Simulation summary

When cubic Na<sub>3</sub>BiSe<sub>3</sub> (P2<sub>1</sub>3, No. 198) (at p = 0.5 GPa) is calculated with PBE, the mean electron effective mass is 0.88 electron masses.
We ran PBE+U on Li2CrGeO5 (Pmn21) and found that its computed gap between filled and empty bands at the mesh's k-points, which can be wider than the band gap (0 if under 0.1 eV) is 1.08 eV.
We ran PBE on orthorhombic RhIrO<sub>4</sub> (Cmmm, No. 65) and found that its volume is 10.8 Å³ per atom.
When 3C-SiC (F-43m) (+1.2% uniaxial strain along [110]) is calculated with HSE06, the computed band gap is 2.39 eV. When unstrained SiC (3C, F-43m) is measured, the band gap is 2.39 eV (298 K).